| compound | symmetry | system | functional | remark | result |
|---|---|---|---|---|---|
| Cd7S3Se2Te2 | Imm2 | +0.5% biaxial strain in the (010) plane | SevenNet-l3i5 (machine-learned potential) | - | E_strain 0.314 meV/atom; avg. in-plane stress (+ = tension) 0.337 GPa |
| SiGe | Pnma | +1% uniaxial strain along [010] | GFN1-xTB (tight binding) | - | E_strain 0.753 meV/atom; uniaxial tensile stress (negative in compression) 1.076 GPa |
| Ta | Im-3m | +2% biaxial strain in the (001) plane | CHGNet 0.3.0 (machine-learned potential) | - | E_strain 5.440 meV/atom; avg. in-plane stress (+ = tension) 2.439 GPa |
| zinc-blende BP | - | under uniaxial strain of +1.5% in the [111] direction | PET-OMat-S (machine-learned potential) | - | E_strain 2.831 meV/atom; uniaxial tensile stress (negative in compression) 5.235 GPa |
| IrCo3Si4 | R3 | +3% shear strain between [0001] and [1-100] | MACE-MPA-0 (machine-learned potential) | - | E_strain 3.785 meV/atom; stress in shear 3.539 GPa |
| La3Sc2N5 | C2/m, #12 | (001) in-plane biaxial strain of +1% | PBEsol | - | E_strain 2.556 meV/atom; avg. in-plane stress (+ = tension) 2.764 GPa |
| Ti6AlSiC4 | P-6m2, #187 | (0001) in-plane biaxial strain of +3% | r2SCAN | - | E_strain 26.54 meV/atom; avg. in-plane stress (+ = tension) 11.22 GPa |
| beta-GaN | - | (001) in-plane biaxial strain of -2.4% | Stillinger-Weber (force field) | - | E_strain 13.95 meV/atom; avg. in-plane stress (+ = tension) -8.311 GPa |
| rock-salt ZrN | Fm-3m, #225 | +3% (001) biaxial strain, out-of-plane dimension fixed | PET-MAD-S 1.6 (machine-learned potential) | - | E_strain 34.86 meV/atom; avg. in-plane stress (+ = tension) 14.52 GPa |
| LiCuBr2 | - | 2D slab, uniaxial strain of +0.5% in the sheet plane, transverse to the shortest primitive vector | LDA | - | E_strain -0.011 meV/atom; uniaxial stress (tension positive) 0.107 N/m |
| Ge9Si5 | R3m, #160 | (0001) in-plane biaxial strain of -0.8% | Tersoff (force field) | - | E_strain 1.725 meV/atom; avg. in-plane stress (+ = tension) -1.613 GPa |
| WMoO6 | - | 2D slab, in-plane strain: +0.8%, biaxial | PET-MAD-S 1.6 (machine-learned potential) | - | E_strain 1.954 meV/atom; average in-plane stress (tensile positive) 2.226 N/m |
| HfSn3Se6S2 | - | sheet, -1.5% biaxial strain in its plane | r2SCAN | - | E_strain 5.364 meV/atom; average in-plane stress (tensile positive) -1.385 N/m |
| rutile SnO2 | P42/mnm, #136 | (001) in-plane biaxial strain of +1% | rigid-ion Morse (force field) | - | E_strain 2.982 meV/atom; avg. in-plane stress (+ = tension) 3.938 GPa |
| Hf5ZrN6 | P2/m, #10 | (001) in-plane biaxial strain of +1% | PET-OMat-S (machine-learned potential) | - | E_strain 2.878 meV/atom; avg. in-plane stress (+ = tension) 3.915 GPa |
| Lu4AlNbO10 | Cc, #9 | (001) in-plane biaxial strain of +3% | MACE-MPA-0 (machine-learned potential) | - | E_strain 13.14 meV/atom; avg. in-plane stress (+ = tension) 4.775 GPa |
| Li2AuAgSn2 | P-6m2, #187 | (0001) in-plane biaxial strain of +2% | PET-OMAD-S (machine-learned potential) | - | E_strain 7.288 meV/atom; avg. in-plane stress (+ = tension) 2.900 GPa |
| K2PbSnO3 | C2, #5 | (001) in-plane biaxial strain of -1% | SevenNet-l3i5 (machine-learned potential) | - | E_strain 0.511 meV/atom; avg. in-plane stress (+ = tension) -0.372 GPa |
| BaPbO3 | Imma, #74 | under uniaxial strain of -0.5% in the [100] direction | PBE | - | E_strain 0.209 meV/atom; uniaxial tensile stress (negative in compression) -0.717 GPa |
| Cu2TaNbS6 | Pmc21 | +0.8% uniaxial strain along [010] | PBE | - | E_strain 0.150 meV/atom; uniaxial tensile stress (negative in compression) 0.351 GPa |
| PdAu3 | C2/m, #12 | (100) in-plane biaxial strain of +1.6% | PBE | doubtful | E_strain 3.924 meV/atom |
| gamma-LiAlO2 | - | (001) in-plane biaxial strain of +0.8% | PET-MAD-S 1.6+D3(BJ) (machine-learned potential) | - | E_strain 0.662 meV/atom; avg. in-plane stress (+ = tension) 1.292 GPa |
| alpha-BiNbO4 | - | [100]–[010] shear strain: +1.5% | PET-OMat-S (machine-learned potential) | - | E_strain 0.259 meV/atom; stress in shear 0.387 GPa |
| V6OsGe | Pm-3, #200 | uniaxial ε_[110] = +3%, ε⊥ = 0 | MACE-MPA-0 (machine-learned potential) | - | E_strain 10.97 meV/atom; uniaxial tensile stress (negative in compression) 8.555 GPa |